{"compound": "ordered Ag₃In₀.₅Al₀.₅", "space_group": "R3̄", "system": "neutral V_In, 32 atoms per supercell", "method": "TM", "DOS near EF (about ±0.4 eV) [states/eV per atom]": 0.311}
{"compound": "Ga₂Al₅Sb₇", "space_group": "R3m", "system": "neutral V_Al (site 4 of 5), 42-atom supercell, elemental reference states", "method": "PET-MAD-S 1.6+D3(BJ) (machine-learned potential)", "defect formation enthalpy ΔHf [eV]": 2.77}
{"compound": "PtAg", "space_group": "Pmmn", "system": "(010) face, 9.4 Å thick", "method": "DFT (PBEsol)", "remark": "doubtful: the cells may differ in a second way, such as a distortion that only some of them made, so their differences needn't come from the stated change", "surface formation energy [J m-2]": 1.25}
{"compound": "SrFe12O19", "space_group": "P63/mmc", "system": "neutral Fe vacancy (site 1 of 5), 64-atom cell", "method": "r²SCAN+rVV10", "DOS near EF (about ±0.4 eV) [states/eV per atom]": 0.309, "degree of spin polarisation around EF [%]": 43.78, "net spin magnetization integrated over the cell [Bohr magnetons]": 112, "maximum atom-resolved spin moment [Bohr magnetons]": 4.109}
{"compound": "CaPdAg", "space_group": "Imma", "method": "PET-OMat-S (machine-learned potential)", "incompressibility [GPa]": 74}
{"compound": "MoPt₄Ni₃", "space_group": "C2/m", "system": "Au_Ni (next to 4 Mo and 8 Pt), sublattice concentration 1/12", "method": "r²SCAN+rVV10", "remark": "doubtful: it includes the strain energy of another functional's geometry", "substitution energy E_sub [eV]": 1.02}
{"compound": "SrAl2Te4", "space_group": "Cccm", "system": "Sb substituting for Te (site 2 of 2), 1 in 24", "method": "AM05", "net spin magnetization integrated over the cell [Bohr magnetons]": 1, "maximum atom-resolved spin moment [Bohr magnetons]": 0.232}
{"compound": "Au₃Ag₃Ga", "space_group": "P6₃/m", "system": "Pb_Ga, sublattice concentration 1/4", "method": "BEEF-vdW", "substitution energy E_sub [eV]": 0.49}
{"compound": "Zr₂Ag₃", "space_group": "P4/nmm", "system": "(100) face, 7.0 Å thick", "method": "mBEEF", "DOS near EF (about ±0.2 eV) [states/eV per atom]": 0.913}
{"compound": "MnFeS₃", "space_group": "P2₁/m", "system": "(110) face, 11.2 Å thick", "method": "DFT (PBEsol)", "remark": "doubtful", "average nearest-neighbor distance ⟨dNN⟩ [Å]": 2.174, "distance between the top and bottom atomic planes of the slab [Å]": 10.01, "shortest interatomic distance [Å]": 2.042}
{"compound": "Cs₂PdTe₂", "space_group": "Immm", "system": "(010) face, 12.3 Å thick", "method": "HSE06 hybrid DFT", "ionization potential (IP) [eV]": 4.04}
{"compound": "LiScIrSb", "space_group": "F4̄3m", "system": "(110) face, 6.8 Å thick", "method": "HSE06 hybrid DFT", "remark": "doubtful: it includes the strain energy of another functional's geometry", "surface formation energy [J m-2]": 1.20}